Simulation summary

r²SCAN+rVV10 gives the 8-cation-layer α-Al2O3(01-12) slab (corundum, R-3c) in vacuum (La-doped, 1 La for Al per 97 Å² cell, dopants in the second cation plane, bare, 2 × 2 lateral supercell, indexing cell 4.8 × 4.8 × 13.0 Å) (remark: not checked against measurements) a solution energy (taking up hexagonal La2O3 and giving off corundum) of 3.212 eV per La and a change on doping in the vacuum-level step (face near the dopants minus far face) of 0.17 eV.